Computed values

crystal, space group, case, theory, remark, result
GeHfO6Sc2, #187, -, SevenNet-l3i5 (machine-learned potential), -, lowest zone-center optical phonon frequency (negative if imaginary) -137.3 cm-1
AgAlIrTa, #216, -, DFT (LDA), -, ΔEf -0.3 eV per atom
Mg3Se2Sn3Te4, #12, "ε_[001] = +3%, uniaxial", hybrid DFT (HSE06), -, V/N 28 Å3/atom
FeO6PbSr2, #87, -, vdW-DF-cx, not the ground state, net magnetic moment μ 0.3 Bohr magnetons per atom
O8Sr3Ta2, #166, "ε_[1-100] = -2%, uniaxial", MACE-MPA-0 (machine-learned potential), -, V/N 16 Å3/atom
VW7, #123, -, DFT (r2SCAN), -, stiffness matrix element C33 529.3 GPa; stiffness matrix element C44 132.7 GPa; Poisson's ratio (Voigt–Reuss–Hill average) 0.294; longitudinal sound speed in the polycrystalline material 5.290 km/s; aggregate shear-wave velocity VS 2.856 km/s; Debye temperature (elastic) 380.1 K
Ge2H6O2S, #63, -, HSE06+D3, doubtful: two programs disagree under rVV10, length of lattice vector a 7.797 Å
Cu2MgTe4Ti, #121, -, DFT (r2SCAN), doubtful, hole conductivity effective mass (directional harmonic mean) 2.332 m₀
AlCuV, #129, biaxially strained by -0.5% in the (100) plane, DFT-PBEsol, -, V/N 13 Å3/atom
D019 Co3W, #194, "+2.4% equibiaxial strain in (0001), other strain components zero", DFT (r2SCAN), doubtful, E(ε) − E(0) 26.64 meV/atom; mean in-plane normal stress in the tension-positive convention 14.86 GPa
AlB4N5, #82, "+3% [001] uniaxial strain, lateral dimensions fixed", DFT (r2SCAN), -, electron effective mass m* 0.41 m₀
BiI6KMg, #149, biaxially strained by +1% in the (0001) plane, hybrid DFT (HSE06), -, calculated E_gap 3.6 eV